DFT results

## TiB₂/o-HfO₂/TiB₂ stack in short circuit ((001)-oriented Pca2_1 film, B-terminated (0001) electrodes), MFM stack with abrupt interfaces, single-domain FE of 8 cation layers, AlB₂-type TiB₂ strained to the FE lattice, P counted from nonpolar cubic fluorite
PBEsol with a finer k-mesh on r2SCAN+rVV10 geometries results
remark: the same calculation in r2SCAN+rVV10 missed its lab check; includes any change in the interface's bonding
ΔφBn on switching P from pointing toward the electrode to pointing away from it: -0.47 eV

## CH3COOH adsorbed on bare Co(0001), 1.19 intact molecules per nm²
rev-vdW-DF2 results
remark: the same calculation in r2SCAN+rVV10 missed its lab check
adsorption energy (negative if bound): -0.73 eV

## methyl-functionalized amorphous SiO₂ (model of SiOCH) with 2.8 Si-CH₃/nm² and 1.4 OH/nm², reaction O-H* + RuO4 → O-RuO3(OH)*, lateral cell area: 1.45 nm²
optB88-vdW//r2SCAN+rVV10 results
remark: not checked against measurements; one patch of a glass that a learned potential made; the slab may have a lower form
reaction energy with the products still adsorbed, referenced to the separated reactants: 0.52 eV

## a-Ga₂O₃, O atom (neighbours Ga at 1.82 Å (which has 4 O), Ga at 1.82 Å (4 O); H at 1.94 Å; 1.94 Å from the defect) with the most spin in its sphere at interstitial H (charge 0; as H on metal; nearest metals Ga at 1.8 Å, Ga at 2.5 Å, Ga at 2.5 Å, Ga at 2.8 Å and Ga at 3.0 Å)
HSE06 on r2SCAN geometries results
remark: a learned potential made the glass; this form is never the stable one in HSE06
¹⁷O isotropic hfcc: -56.0 MHz
smallest-magnitude principal value of the ¹⁷O hyperfine tensor: 5.0 MHz
principal ¹⁷O hyperfine coupling constant of intermediate magnitude: 6.0 MHz
largest-magnitude ¹⁷O A-tensor principal component: -177 MHz

## beta-SiC, Br_C center, defect charge +3, concentration 1e20 cm⁻³, carrier-phonon scattering not included
r2SCAN + T-matrix and Boltzmann transport results
remark: this method missed its lab check on dopants that give free carriers; the defect's scattering is probably a little low; may not be converged in the phonon mesh
300 K lattice thermal conductivity with phonon MFPs boundary-limited to 20 nm: 28.4 W/(m·K)
300 K lattice thermal conductivity with phonon MFPs boundary-limited to 100 nm: 58.0 W/(m·K)
300 K lattice thermal conductivity with phonon MFPs boundary-limited to 1000 nm: 91.8 W/(m·K)

## amorphous InGaZnO4 of low density (5.24 g/cm³), O atom (neighbours Ga at 1.82 Å (which has 4 O), Zn at 1.90 Å (4 O), In at 2.15 Å (5 O); 2.56 Å from the defect) at interstitial H (charge 0; as H on metal; nearest metals Zn at 1.8 Å, In at 2.7 Å, In at 3.0 Å, Zn at 3.4 Å and Zn at 3.5 Å)
r²SCAN results
remark: a learned potential made the glass; this form is never the stable one in HSE06
¹⁷O isotropic hfcc: -37.5 MHz
smallest-magnitude principal value of the ¹⁷O hyperfine tensor: -21.2 MHz
principal ¹⁷O hyperfine coupling constant of intermediate magnitude: -21.6 MHz
largest-magnitude ¹⁷O A-tensor principal component: -69.8 MHz

## trivalent Si center back-bonded to two Si atoms and one O atom near the interface of Si(001)/SiO₂/HfO₂, 0.6 Å into the Si from interface 1, the upper (001) face of Si against SiO2, total charge 0, reaction: Si• + NH3 → Si-NH2 + H
r²SCAN results
remark: one path at one site in one model; the bonds that change differ from those named; the released atom ends up bonded, not free; may include a change elsewhere in the stack; not checked against measurements
energy at the top of the minimum-energy path relative to the unreacted neutral dangling bond and isolated NH₃: 0.40 eV

## thermal ALD of Ir on Ir(111) from Ir(CH2CHCHCH2)Cp, then O3, then H2, doses: 10 Pa for 2 s then 100 Pa for 10 s then 100 Pa for 10 s, with 5 s purges
a mean-field microkinetic model on optB88-vdW//rev-vdW-DF2 (worse than guessing on published processes) results
remark: this model missed its lab check; the model has no sink for the precursor's carbon, so any that stays limits growth
lowest deposition temperature within the ALD window, scanned from 50 to 400 °C: 225 °C

## Σ5 (430)/(100)[001] asymmetric tilt grain boundary in bcc W
r²SCAN results
radius of the largest interstitial hole, to the nearest nucleus: 2.19 Å

## 2H-MoS₂, C_S–Hᵢ center, 2H polytype, at the measured lattice, charge -1, C3v symmetry, local vibrational mode: the 3rd highest of 5
r²SCAN results
deuterium isotopic shift Δν in the harmonic approximation (D substituted for the defect H): -22.0 cm⁻¹
ratio of harmonic wavenumbers before and after replacing the H atom in the defect with deuterium: 1.036
harmonic vibrational frequency shift on substituting ¹³C for the defect's ¹²C: -20.4 cm⁻¹

## the fcc Rh(001) / 6.9 Cl atoms per nm² / fcc Rh(001) junction, listed from the bottom up, close-packed rows parallel
PBEsol + Landauer transport results
remark: the same calculation in r2SCAN missed its lab check on sharp joins of pure metals; an idealized interface
AR: 0.522 fΩ m²
R̄: 55.2 %
ballistic Landauer conductance per unit area: 1.056 ×10¹⁵ S/m²

## a regular O atom near the interface of amorphous Al2O3 on amorphous InGaZnO4, 0.7 Å into the amorphous InGaZnO4 from interface 2, total charge +1, reaction: O-H → H on another O, sought towards the channel's middle
HSE results
remark: one path at one site in one model; the products have a lower arrangement; not checked against measurements
ETS − EFS: 0.17 eV
energy of reaction (final minus initial state): 0.10 eV

## amorphous Ta₂O₅ with 4.7 OH per nm², carrying the product of O-H* + MoF₆ → O-MoF₅* + HF, reaction MoF5* + H2 → MoHF4* + HF, lateral cell area: 1.27 nm²
HSE06-D3(BJ)//r2SCAN+rVV10 results
remark: not checked against measurements; one patch of a glass that a learned potential made; the precursor's own reaction is doubtful; the slab has a lower form
reaction energy to the fully separated products, referenced to the separated reactants: 0.88 eV

## Gd-doped layered hexagonal Al₀.₈₃Sc₀.₁₇N (4.17% of cation sites, layers held flat), zero pressure, one Al₃₈Sc₈Gd₂N₄₈ SQS
LDA results
remark: not checked against measurements
E − Ewz: 125.8 meV per formula unit

## gas-phase reaction Ti(OtBu)4 + H2S → Ti(OtBu)3(SH) + tBuOH
PBE0-D3(BJ) results
imaginary frequency of the transition state (absolute value): 762 cm⁻¹
internuclear distance of the partially broken S-H bond in the activated complex: 1.629 Å
internuclear distance of the partially broken Ti-O bond in the activated complex: 1.968 Å
O-H distance of the forming bond at the TS: 1.197 Å
Ti-S distance of the forming bond at the TS: 2.980 Å

## Si-doped, O-deficient polar orthorhombic Pca2_1 Hf₀.₅Zr₀.₅O₂ with Si on 3.12% of cation sites and uncompensated vacancies on 3.12% of O sites, at zero stress, single quasirandom Zr₁₆Hf₁₅SiO₆₂ supercell without domain walls, tensor axes: 1 long axis, 3 along P (P = 0 in fluorite)
LDA results
remark: not checked against measurements
C44: 85 GPa
C55: 93 GPa
C66: 113 GPa

## amorphous InGaZnO_x (In/Ga/Zn molar ratio 2/1/1), O atom (bonded to 1 In, 1 Ga and 1 Zn; 2.82 Å from the defect) at interstitial H (charge +1; as a hydroxyl; nearest metals Zn at 2.2 Å, Ga at 2.4 Å, Zn at 2.4 Å, In at 2.6 Å and In at 2.8 Å)
r²SCAN results
remark: such values missed their lab check; a learned potential made the glass
NQCC C_Q for ¹⁷O: 4.61 MHz
asymmetry parameter η of the electric field gradient tensor: 0.27

## KHg₂ [Imma, orthorhombic], r²SCAN geometry, a < b < c setting
r2SCAN + SOC results
ρ₀λ product along a (constant mean free path approximation): 19.1 ×10⁻¹⁶ Ω m²
ρ₀λ product along b (constant mean free path approximation): 16.6 ×10⁻¹⁶ Ω m²
product of bulk resistivity and electron mean free path for current along c, with constant mean free path: 23.2 ×10⁻¹⁶ Ω m²
ρλ (constant λ, from direction-averaged σ): 19.3 ×10⁻¹⁶ Ω m²

## exchange reaction ZrCl₄(g) + SiH₂Cl₂(g) → ZrHCl₃(g) + SiHCl₃(g)
PW6B95-D3(BJ)//ωB97X-D3(BJ) results
remark: not checked against measurements; the saddle lies below the separated products; a lower saddle may exist
ΔH‡(298 K) relative to separated reactants on the singlet surface: 85.8 kJ mol⁻¹

## a-In₂O₃, O atom (of a hydroxyl; neighbours In at 2.23 Å (which has 6 O), In at 2.32 Å (6 O), In at 2.33 Å (6 O); H at 0.970 Å; 0.97 Å from the defect) at interstitial H (charge +1; as a hydroxyl; nearest metals In at 2.5 Å, In at 2.6 Å, In at 2.7 Å, In at 2.8 Å and In at 3.0 Å)
r2SCAN ΔSCF results
remark: a learned potential made the glass; without the cell's charged background, about 0.2 eV higher per unit of positive charge
ΔBE(O 1s) relative to the O mean in the defect-free film: 1.89 eV

## the gas-phase dissociative electron attachment e⁻ + InH3(AsH3) → InH2(AsH3)⁻ + H
CCSD(T)//ωB97X-D3(BJ) results
remark: not checked against measurements
thermodynamic threshold (T = 0 K): 1.73 eV

## sinoite (Si₂N₂O), Cu_Si center, charge 0, spin 3/2, about C1 symmetry, nucleus: N with 2 Si at 1.68 to 1.69 Å and 1 Cu at 1.87 Å, 1.87 Å from the atom with the most spin
HSE results
¹⁴N HFC principal value Aii (lowest in magnitude): 2.83 MHz
¹⁴N principal hyperfine coupling constant (middle by magnitude): 3.57 MHz
principal ¹⁴N hyperfine coupling constant of largest magnitude: 16.6 MHz
core polarisation term of the ¹⁴N isotropic HFCC: -4.57 MHz

## amorphous InGaZnO_x (In/Ga/Zn molar ratio 3/1/2), O atom (bonded to 2 In, 1 Ga and 1 Zn; 3.59 Å from the defect) at an O vacancy (charge +2; the missing O was bonded to 1 In, 1 Ga and 2 Zn; nearest metals Zn at 2.0 Å, Zn at 2.3 Å, In at 2.6 Å, Ga at 2.6 Å and In at 3.3 Å)
HSE06 on r2SCAN geometries results
remark: such values missed their lab check; a learned potential made the glass
NQCC C_Q for ¹⁷O: 1.49 MHz

## substitutional N on the O site in amorphous In-Ga-O (In:Ga = 1:5), on a host O site, original nearest neighbours Ga (1.87 Å), Ga (1.94 Å) and In (2.16 Å)
DD-PBE0 results
remark: a learned potential made the glass; not checked against measurements, and a related check on crystals missed; one site in one model; includes a lasting rearrangement of the glass
Ec − ε(+1/-1): 1.92 eV
ε(+1/-1) − Ev: 2.40 eV

## solid Co(C5Me5)2, molecular crystal, space group Cmce, 2 formula units per primitive cell
rev-vdW-DF2 results
remark: this method missed its lab check on differences between like compounds; the crystal has an imaginary mode; this functional's sublimation energies depend on the pseudopotentials
sublimation energy excluding zero-point and thermal contributions: 118.3 kJ mol⁻¹
ΔH_subl at T = 298 K: 113.3 kJ mol⁻¹
energy cost of breaking up the lattice into free molecules without geometry relaxation: 120.4 kJ mol⁻¹
energy change upon gas-phase geometry optimization of a molecule extracted from the crystal: -2.1 kJ mol⁻¹

## zinc-blende Ge₀.₅Si₀.₅, Ta_Ge center
HSE results
zero-phonon energy for electron capture at a centre of charge 0: 0.55 eV

## Si(100)-2×1 with the dangling bond of every dimer atom saturated by one H, etch step (*Si)SiBr3 + HBr(g) → *SiH + SiBr4(g) (HBr breaking the last Si-Si back bond; once the site has reacted with 2 HBr), periodic slab with a lateral area of 1.18 nm²
r2SCAN+rVV10 results
remark: its k-points omit Γ, so the gap may be too wide
calculated pre-reaction bandgap of the thin slab with surface states: 1.80 eV
calculated HOMO–LUMO gap of the thin slab at the transition state, including surface states: 1.09 eV

## amorphous InGaZnO_x (In/Ga/Zn molar ratio 2/1/3), O atom (bonded to 1 In, 1 Ga and 1 Zn; 3.81 Å from the defect) at an O vacancy (charge +2; the missing O was bonded to 1 In and 2 Zn; nearest metals Zn at 2.2 Å, Zn at 2.3 Å, In at 2.4 Å, Zn at 3.1 Å and In at 3.1 Å)
r²SCAN results
remark: such values missed their lab check; a learned potential made the glass
NQCC C_Q for ¹⁷O: 4.46 MHz
asymmetry parameter η of the electric field gradient tensor: 0.77

## one additional F atom incorporated in an amorphous Ru₅₀Ta₅₀ matrix, in one cell, at the highest saddle of the easiest endless path, with nearby atoms Ta 2.08, Ta 2.08, Ta 2.17, Ta 2.57, Ta 2.63 Å away
r²SCAN results
remark: a learned potential made the glass
imaginary vibrational frequency of F in the fixed host (lowest of three modes): 108 cm⁻¹
F local vibrational mode (LVM) frequency (middle of three, fixed host): 317 cm⁻¹
ν_max of the three F modes (host fixed): 540 cm⁻¹

## fluorinated anatase TiO2(101), with 10.3 F per nm², reaction Ti(acac)3* + F* + Hacac(g) → Ti(acac)4* + HF(g) at a top Ti atom (originally bonded to 4 O and 2 F), 1.16 nm² cell
r2SCAN+rVV10 results
remark: not checked against measurements; a state may be metastable; crowded by its periodic images
ΔE_rxn for the ligand-uptake step: 0.81 eV

## LuSi [Cmcm, orthorhombic], v_Lu center
r²SCAN results
remark: not checked against measurements
saddle-point volume minus initial-state volume for a jump along b: 11.5 Å^3
Vineyard prefactor for migration along b: 14 THz
magnitude of the imaginary frequency at the saddle point along b: 2.5 THz

## transition state in the aqueous cleavage of the Ti-N bond of Ti(NH2)3-NHTi(NH2)3 (a cluster model of a nitrogen-rich nitride of Ti) by OH⁻, 3 further explicit waters, etchant at 1 mol/L, hydrolysis; at this point: Ti-N breaks
ωB97M-V/SMD//B3LYP-D4 results
Ti-N Wiberg bond order (bond to the leaving group): 0.09
IAO charge on the central Ti atom: 1.23 e
IAO partial charge of the leaving nitrogen atom: -0.96 e